Computed values

When a (-122)-oriented AlMo₃O₈ surface (space group P-1, #2) is calculated with r²SCAN, the work function is 5.39 eV.
When the (0001) surface of Mg2Ti3C2O3 (space group R-3m) is calculated with r²SCAN, the work function is 4.58 eV.
When a (10-18)-oriented MgTi₄GeN₄ surface (space group P6₃/mmc, #194) is calculated with r²SCAN, the work function is 3.80 eV.
We ran r²SCAN on a (01-12)-oriented PtAu₄ surface (space group R-3m, #166) and found that its work function is 5.28 eV.
We ran r²SCAN+rVV10 on a (01-12)-oriented W₂B₃ surface (space group R-3m, #166) and found that its work function is 5.10 eV.
We ran r²SCAN on a (041)-oriented YB₂C₃ surface (space group Cmmm, #65) and found that its work function is 4.00 eV.
When a (100)-oriented LiAg₃ surface (space group I4/mmm, #139) is calculated with r²SCAN, the work function is 3.84 eV.
When the (112) surface of LuYCo4 (space group Immm) is calculated with r²SCAN, the work function is 3.82 eV.